First-principles data

When a sheet of 1T-SnSe2 (space group P-3m1) (1 layer) is calculated with PBE+D3, the electron affinity is 5.19 eV. Measurements on SnSe2 (P-3m1) find an electron affinity of 5.18 eV (n-type).

We ran r2SCAN+D4 on the (010) Mg2Zn3Te5 surface (space group R3m, no. 160) (film 8.7 angstroms in thickness) and found that its electron affinity is 3.02 eV.

When a (111) film of Mg2Ge (about 11 Å thick) is calculated with PBE0@PBE, the electron affinity is 2.35 eV.

When the (311) fluorite-type SrF2 surface (film 5.3 angstroms in thickness) is calculated with DFT-LDA, the electron affinity is 1.64 eV.

We ran DFT-LDA on a 2D form of BiSbSeTe2 (space group R3m, no. 160) (2-layer stack) (remark: doubtful) and found that its electron affinity is 5.31 eV.

We ran GGA-PBE on the (100) ZrTiO4 surface (space group I-4m2, no. 119) (film 7.8 angstroms in thickness) and found that its electron affinity is 3.84 eV.

We ran PBE+D3 on a (110)-cut slab of BeSnP2 (~10 Å thick, indexed on the ordered crystal's axes) and found that its electron affinity is 4.76 eV.

When the (11-20) Pb2SSe surface (space group R-3m, no. 166) (film 8.5 angstroms in thickness) is calculated with PW91, the electron affinity is 3.48 eV.

When a 2D form of Mo3WS4Te4 is calculated with GGA-PBE (remark: doubtful), the electron affinity is 4.78 eV.

We ran DFT-LDA on the (10-10) wurtzite ZnO surface (film 11.4 angstroms in thickness) and found that its electron affinity is 5.38 eV. As measured, it has an electron affinity of 4.6 eV (single crystal, (10-10) face, sputtered and annealed, extrapolated to time zero after annealing, ARUPS).

We ran DFT-LDA on the (001) α-cristobalite SiO2 surface (space group P4_12_12, no. 92) (film 5.3 angstroms in thickness) and found that its electron affinity is 4.93 eV. In the lab, SiO2 (amorphous) shows an electron affinity of 0.9 eV (298 K).

We ran PBE+rVV10L on the (111) α-Ge surface (H-passivated thin film, t = 19.7 Å) and found that its electron affinity is 4.13 eV.

We ran GGA-PBEsol on the (010) Cs2HfS3 surface (space group P2_1/m, no. 11) (film 7.7 angstroms in thickness) and found that its electron affinity is 1.86 eV.

We ran GGA-PBE on the (11-20) surface of AlBN2 (space group R3m) (7.2 Å film) and found that its electron affinity is 2.81 eV.

We ran PBE+D3(BJ) on a 2D form of AgI-IV (2-layer stack) and found that its electron affinity is 3.87 eV.

We ran GGA-PBE on a 2D form of In3GaSe3S (remark: doubtful) and found that its electron affinity is 4.39 eV.

We ran DFT-LDA on a 2D form of SbInSe2Te (remark: doubtful) and found that its electron affinity is 4.35 eV.

We ran GGA-PBEsol on the (001) Pb3SSe2 surface (space group Immm, no. 71) (film 12.8 angstroms in thickness) and found that its electron affinity is 3.95 eV.

We ran vdW-DF on the (11-20) ScInO3 surface (space group R3c, no. 161) (film 5.4 angstroms in thickness) and found that its electron affinity is 4.47 eV.

When the (001) InAs surface (space group Pa-3, no. 205) (film 3.8 angstroms in thickness) is calculated with r2SCAN meta-GGA, the electron affinity is 3.57 eV. Measurements on InAs (phase not stated) find an electron affinity of 4.9 eV (vacuum-cleaved surface).

We ran GGA-PBE on the (100) Cu3BrI2 surface (space group Imm2, no. 44) (film 8.5 angstroms in thickness) and found that its electron affinity is 3.27 eV.

We ran GGA-PBEsol on the (110) surface of NbN (space group I41md) (7.1 Å film) and found that its electron affinity is 2.76 eV.

When a sheet of AsSbBrCl2I3 is calculated with MS2 (remark: doubtful), the electron affinity is 3.84 eV.

We ran r2SCAN meta-GGA on a (010)-cut slab of LaYO3 (roughly 8 angstroms thick, using the ordered phase's crystallographic axes, outermost lanthanum atoms replaced by lutetium) and found that its electron affinity is 1.68 eV.